Calculated properties

hydroxylated monoclinic HfO2 (-111) facet with 2.3 terminal OH and 2.3 μ-OH groups per nm², Hf atom (bonded to 10 C and 2 Cl, and to O of the surface) of intact adsorbed HfCp2Cl2, surface coverage 0.76 nm⁻² | PBEsol ΔSCF on r²SCAN+rVV10 geometries (remark: its lab check passed, but had no case like this; its calibration, in a metal, may not carry over; less sure for a transition metal in a compound) | Hf 4f7/2 core ionization energy (relative to the vacuum level of the surface with no adsorbate, calibrated using one experimental peak) 21.31 eV